Within DD-RSH-CAM, a Ga dopant on a Ge site in rutile germanium dioxide (remark: a lower state may be missing; the host's gap may be too wide; this method missed its lab check) is found to have an ε(0/+1) − Ev of 0.41 eV, a donor ionization energy (0/+1) of 4.82 eV, an acceptor ionization energy (-1/0) of 1.43 eV and an Ec − ε(-1/0) of 3.80 eV.

Within r2SCAN with HSE06 band edges, a Ge dopant on an Al site in rhombohedral aluminum fluoride (remark: the host's gap may be too narrow; this method missed its lab check) is found to have an ε(-1/+1) − Ev of 6.56 eV and an Ec − ε(-1/+1) of 3.96 eV.